Calculated properties

- amorphous Al2O3 with 7.2 F atoms/nm², O atom (bonded to H and O; donating an H bond to F) of intact adsorbed H2O2, coverage 0.90 per nm²: r²SCAN ΔSCF on r²SCAN+rVV10 geometries (remark: not checked against measurements; one small patch, and a learned potential made the glass; the surface is metastable, as it has a lower form; a bond of the surface opens) initial-state O 1s core-level shift vs. O bonded to H and O in gas-phase H2O2 1.60 eV
- bare Si(100) p(2×2) surface with tilted dimers, C atom (in C12H29N3Ta; bonded to 3 H and C; 1.6 Å above the adsorbate-free surface's top heavy atom; one of 2 alike) of reacted Ta(NtBu)(NEt2)3 (split into C12H29N3Ta (on Si) and C4H10N (on Si)), coverage 0.42 per nm²: HSE06 ΔSCF on r²SCAN+rVV10 geometries (remark: its lab check passed, but had no case like this; other products may be lower) BE(C 1s) relative to E_vac of the surface prior to adsorption (single-line experimental calibration) 289.58 eV
- AlH(CH3)2* → AlH(CH3)* + CH3* on the (110) face of IrAl, Al/Ir-terminated, with 7.8 Cl nm⁻² preadsorbed, 1.02 nm² cell: harmonic transition-state theory on rev-vdW-DF2 (remark: this method missed its lab check on clean surfaces' barriers; the layer rearranges into a higher form than its reference, and a lower one may exist; the saddle has no imaginary mode on a rigid slab; the surface itself rearranges; the barrier may be too low, as DFT didn't follow the whole path) log10 of the backward rate constant in site⁻¹ s⁻¹ at 300 °C and unit coverages 4.2
- amorphous In-Ga-O with In:Ga = 2:1, O atom (bonded to 3 In and 1 Ga at 1.96 to 2.32 Å), defect-free, quenched sample 7: r²SCAN (remark: such values missed their lab check; a learned potential made the glass) electric quadrupole coupling constant C_Q of the O-17 nucleus -2.79 MHz, quadrupolar asymmetry parameter η_Q 0.89
- an intermediate of the gas-phase ligand exchange WBr5 + Al(CH3)2Cl → WBr4Cl + Al(CH3)2Br, doublet, with both the old and the new bonds: ωB97X-D3(BJ) d(Al–Br) for the bond formed by the reaction 2.46 Å, bond order (Mayer) of the Al–Br bond formed on going from reactants to products 0.57
- MgO (Fm-3m), B on Mg's site next to Li on Mg's site, in its lowest form at each charge: r²SCAN (remark: not checked against measurements) transition level ε(0/-1) measured from the VBM 5.41 eV, pressure coefficient of the (0/-1) charge transition level with respect to the valence band edge 4 meV/GPa, rate of change with pressure of E_C − E_T for the (0/-1) level 57 meV/GPa
- (100)-oriented Si0.5Ge0.5 in the 2×1 dimer reconstruction with one chemisorbed Cl at every dimer atom, F atom (bonded to Si of the surface; F-surface Si 1.63 Å) of reacted F2 (split into 2 × F (on Si)), coverage 0.82 per nm²: r²SCAN+rVV10 (remark: one random arrangement of the alloy; other products may be lower) vertical offset Δz from the highest non-H atom of the pre-adsorption surface -2.6 Å
- bare Ge(100), with buckled dimers (p(2×2)), N atom (in C8H24N4Ta; bonded to 2 C and Ta; N-C 1.45 to 1.46 Å, N-Ta 1.96 Å; one of 2 alike) of the adsorbed product of the step Ta(NMe2)5 → Ta(NMe2)4* + NMe2*, coverage 0.78 per nm²: r²SCAN ΔSCF on r²SCAN+rVV10 geometries (remark: not checked against measurements; the product may have lower forms) N 1s core-level shift vs. N bonded to 2 C and Ta in gas-phase Ta(NMe2)5, averaged over 5 such atoms 0.52 eV, initial state contribution to the N 1s XPS shift relative to N bonded to 2 C and Ta in Ta(NMe2)5 vapour, mean of 5 such atoms 2.26 eV, relaxation contribution to the N 1s BE shift relative to N bonded to 2 C and Ta in the free Ta(NMe2)5 molecule, a mean over 5 such atoms -1.74 eV
- amorphous Ga-Zn-O with Ga:Zn = 1:2, Zn atom (bonded to 4 O at 1.94 to 2.04 Å), defect-free, quenched sample 5: r²SCAN (remark: such values missed their lab check; a learned potential made the glass; the sign means little, as η is near 1) C_Q(⁶⁷Zn) 14.1 MHz, quadrupolar asymmetry parameter η_Q 0.94
- amorphous Ga-Zn-O with Ga:Zn = 1:1, O atom (bonded to 1 Ga and 2 Zn; 3.36 Å from the defect) at interstitial H (charge -1; as H on metal; nearest metals Zn at 1.6 Å, Zn at 2.0 Å, Zn at 3.2 Å, Ga at 3.2 Å and Zn at 3.5 Å): HSE06 on r²SCAN geometries (remark: such values missed their lab check; a learned potential made the glass; usually not the lowest form at this charge; the sign means little, as η is near 1) electric quadrupole coupling constant C_Q of the O-17 nucleus 4.83 MHz
- hexagonal lanthanum oxide, Si–N complex (Si_La–N_O), charge +1, spin 1/2, on the O site with 6 La at a mean 2.73 Å, about Cs symmetry, nucleus: O with 4 La at 2.33 to 2.41 Å, 3.0 Å from the atom with the most spin, mean of 2 alike: r²SCAN on HSE06 geometries (remark: this charge is never the stable one; in a test radical the isotropic part was over 25% off the all-electron value) ¹⁷O A_iso -0.30 MHz, anisotropic ¹⁷O hyperfine coupling constant b (A∥ = a + 2b) -0.93 MHz
- 4H-SiC (P63mc), interstitial Ru, net spin 0 μB at charge 0 and 1 μB at charge -1: DD-r²SCAN (remark: one charge is never the lowest (negative U)) transition level ε(0/-1) measured from the VBM 2.26 eV, transition level ε(0/-1) measured down from the CBM 1.24 eV
- rutile titanium dioxide, F–Al complex (F_O–Al_Ti), charge -1, spin 1/2, about C1 symmetry, nucleus: Ti with 6 O at 1.88 to 2.06 Å, 2.89 Å from the atom with the most spin: DD-PBE0 on HSE06 geometries (remark: hardly checked against measurements for such a metal; much of the isotropic part may be the PAW potential's error; the orbital term is left out, and may be large) isotropic part of the ⁴⁷Ti hyperfine tensor 2.42 MHz
- the reaction H2O* + I* → HI* + OH* on Co/Si-terminated CoSi2(110): harmonic transition-state theory on optB88-vdW//rev-vdW-DF2 (remark: the same calculation in rev-vdW-DF2 missed its lab check on barriers) log10 of the forward rate constant in s⁻¹ at 200 °C, per site at unit coverages 7.2, log10 of the forward rate constant in s⁻¹ at 300 °C, per site at unit coverages 8.0, log10 of the forward rate constant in s⁻¹ at 400 °C, per site at unit coverages 8.5, log10 of the backward rate constant in site⁻¹ s⁻¹ at 300 °C and unit coverages 10.9
- pre-reactive complex of the abstraction RuH2(PF3)4 + H → RuH(PF3)4 + H2 in the gas phase, doublet: PW6B95-D3(BJ)//ωB97X-D3(BJ) (remark: not checked against measurements) ΔH(298 K) relative to separated reactants -1.3 kJ/mol
- amorphous In-Ga oxide (In:Ga = 1:2), O atom (neighbours Ga at 1.85 Å (which has 4 O), Ga at 1.86 Å (4 O), In at 2.11 Å (5 O)), defect-free, quenched sample 8: r²SCAN (remark: not checked against measurements; a learned potential made the glass) O 1s binding energy shift in the initial-state approximation, relative to the O mean in the pristine film 0.38 eV
- bare Ru(0001) slab, C atom (bonded to 3 H and C) of intact adsorbed BuPO3H2, coverage 0.63 per nm²: PBEsol ΔSCF on r²SCAN+rVV10 geometries (remark: not checked against measurements) core-level C 1s binding-energy shift (relative to C bonded to 3 H and C in gaseous BuPO3H2, after adding the adsorbate-free surface's work function) -1.33 eV
- GeO2/Ge(110) interface, Ge atom (bonded to 3 Ge at 2.48 to 2.50 Å; 0.0 Å from the defect's centre; 0.5 Å into the Ge from the interface) at a Ge dangling bond (backed by three Ge) (charge -1; 0.5 Å into the Ge from the interface) in a stack: HSE06 ΔSCF (remark: atoms' shifts narrowly missed their lab check; one small model of the interface) Ge 2p binding energy shift with respect to the average in the interior of defect-free germanium -1.15 eV
- the aqueous cleavage of the Si-N bond of Si(NHSiH3)2(NH2)-NH2 (a cluster model of silicon nitride) by HF with H3O⁺, 3 further explicit waters, etchant at 1 mol/L, its parts already together, associative path: ωB97M-V/C-PCM//B3LYP-D4 (remark: this method missed its lab check; rough, as its top isn't a saddle; ωB97M-V's Si-N barriers are far below those from measured etch rates) effective activation Gibbs energy at 25 °C (maximum rise above the lowest preceding minimum, reactants included) 27.5 kJ/mol, log10 of the per-bond transition state theory rate in s⁻¹ at 25 °C with 1 M preformed etchant complex 8.0
- amorphous In-Ga-O with In:Ga = 3:1, O atom (bonded to 4 In; 2.76 Å from the defect) (the higher in shift of 2 such) at an O vacancy holding one H (charge +1; as H on metal; the missing O was bonded to 4 In; nearest metals In at 2.0 Å, In at 2.2 Å, In at 2.4 Å, In at 2.6 Å and In at 3.3 Å): r²SCAN (remark: not checked against measurements; a learned potential made the glass; without the cell's charged background, about 0.2 eV higher per unit of positive charge; with the core hole its sign may differ) O 1s binding energy shift in the initial-state approximation, relative to the O mean in the pristine film -0.05 eV, initial-state ΔBE(O 1s) vs. the same atom without the defect 0.24 eV
- amorphous In-Zn oxide (In:Zn = 5:1), O atom (bonded to 3 In; 3.27 Å from the defect) at interstitial H (charge +1; as a hydroxyl; nearest metals Zn at 2.5 Å, In at 2.6 Å, In at 2.6 Å, In at 3.0 Å and Zn at 3.2 Å): r²SCAN (remark: such values missed their lab check; a learned potential made the glass) electric quadrupole coupling constant C_Q of the O-17 nucleus 4.13 MHz, quadrupolar asymmetry parameter η_Q 0.41
- monoclinic HfO2 (-111) surface after fluorination (18.3 × 10¹⁴ F atoms/cm²), C atom (bonded to 3 H and N; one of 3 alike) of intact adsorbed NMe3, coverage 0.76 per nm²: PBEsol ΔSCF on r²SCAN+rVV10 geometries (remark: its lab check passed, but had no case like this; the surface is metastable, as it has a lower form; a bond of the surface opens) BE(C 1s) relative to E_vac of the surface prior to adsorption (single-line experimental calibration) 291.97 eV
- an extra Mo atom in amorphous Y2O3, mean over cells' lowest sites: PBEsol on r²SCAN geometries (remark: not checked against measurements; a learned potential made the glass; this method may prefer other sites) transition level ε(+5/+4) measured from the VBM 1.29 eV, transition level ε(+4/+3) measured from the VBM 2.16 eV, transition level ε(+1/0) measured from the VBM 3.11 eV
- the gas-phase dissociation SeMe(OtBu) → Se(OtBu) + CH3: CCSD(T)//ωB97X-D3(BJ) (remark: not checked against measurements) bond cleavage energy at 0 K 2.51 eV